Computed values

We ran r²SCAN on Ge on La's site in hexagonal La2O3 [P-3m1] (charge -3) and found that its Bader atomic charge at a single La site (distance to defect centre: 5.7 Å) is 2.07 e and its Bader atomic charge at a single La site (distance to defect centre: 5.8 Å) is 2.07 e.

We ran DD-PBE0 on HSE06 geometries on F on O's site next to N on O's site in ZrSiO4 [I41/amd] (charge -1, spin 1/2, about Cs symmetry, nucleus: O with 1 Si at 1.63 Å and 2 Zr at 2.18 to 2.32 Å, 2.32 Å from the atom with the most spin) (remark: this charge is never the stable one) and found that its Fermi contact hyperfine coupling a_iso of ¹⁷O is 1.46 MHz, its ¹⁷O dipolar hyperfine coupling T (A∥ = a_iso + 2T) is -0.78 MHz, its electric quadrupole interaction constant eQV_zz/h of O-17 is -3.34 MHz and its site spin magnetisation (Voronoi-cell integration) is 0.011 electrons.

When a N–N defect pair (N(O)–N(O)) in bixbyite indium oxide (charge +1, C2 symmetry, local vibrational mode: the only one, mainly a stretch of N-N) is calculated with RPBE at r2SCAN's lattice (remark: its lab check passed, but had no case like this), the harmonic vibrational wavenumber is 986 cm-1.

We ran transition-state theory with Eckart tunneling on ωB97M-V//ωB97X-D3(BJ) on the gas-phase ligand exchange Cu(dmap)2 + Al(CH3)3 → Cu(dmap)(CH3) + Al(dmap)(CH3)2 (dmap: 1-dimethylamino-2-propoxide) (remark: not checked against measurements; overstated, as the saddle lies below the reactants; the pair may be trapped as a complex) and found that its log10 of the ratio of reaction rate to collision rate at 100 °C in the high-pressure limit is -0.2, its log10 of the ratio of reaction rate to collision rate at 200 °C in the high-pressure limit is -1.4, its log10 of the ratio of reaction rate to collision rate at 300 °C in the high-pressure limit is -2.4 and its log10 of the ratio of reaction rate to collision rate at 400 °C in the high-pressure limit is -3.0.

When In:MgZnO2 (Pmc2₁) at [In] = 6.6×10²⁰ cm⁻³, i.e. 3.12% of the Mg sites (ordered alloy, periodic array of neutral dopants, at the undoped r2SCAN lattice, no spin-orbit coupling) is calculated with r²SCAN (remark: not checked against measurements), the Fermi energy referenced to the CBM (RBA, dopant-free host, same electron density) is 0.752 eV and the electronic density of states at EF from the undoped band structure, rigidly filled with the same number of conduction electrons is 1.6e+21 per eV per cm³.

When an As vacancy near the interface of pseudomorphic In0.5Ga0.5As on InP(001) (6.6 Å into the In0.5Ga0.5As from interface 1, at a site bonded to 2 Ga + 2 In) is calculated with HSE06 (remark: one site in one model), the spin-only total magnetic moment of the supercell, charge state -2 is 1 μB, the shortest Ga–In separation across the vacancy, charge state -2 is 2.75 angstrom and the largest Hirshfeld atomic magnetic moment, on Ga, in charge state -2 is 0.18 μB.

We ran ωB97M-V/C-PCM//B3LYP-D4 on the aqueous cleavage of the Si-O bond of Si(CH3)2(OH)-OSi(OH)3 (a cluster model of a low-k organosilicate) by water (helped by NH3) (3 further explicit waters, etchant at 1 mol/L, associative path) (remark: this method missed its lab check; in ωB97M-V/SMD it lies below a neighboring minimum, so is no barrier from that side) and found that its ΔG_TS1 referenced to the separate reactants (Si–O bond making and H transfer, T = 25 °C) is 67.9 kJ/mol.

When thermal ALD of Pt on Pt(111) from Pt(CH3)3Cp, then CH3CH2I, then H2 (doses: 10 Pa for 2 s then 100 Pa for 10 s then 100 Pa for 10 s, with 5 s purges) is calculated with a mean-field microkinetic model on r2SCAN+rVV10//rev-vdW-DF2 (worse than guessing on published processes) (remark: this model missed its lab check; the precursor already loosens a ligand as it lands; the model has no sink for the precursor's carbon, so any that stays limits growth; no growth of Pt; that may be false, as this functional puts deposition too far uphill), the net GPC (Pt, 100 °C) is 0.11 atoms/nm².